chalcopyrite zinc tin antimonide was studied in HSE06, where its calculated least direct gap equals 0.58 eV. When it is measured, the band gap is 0.4 eV (chalcopyrite).
LiAgO2 (space group P21/c) was studied in r²SCAN+rVV10, where its calculated least direct gap equals 1.20 eV.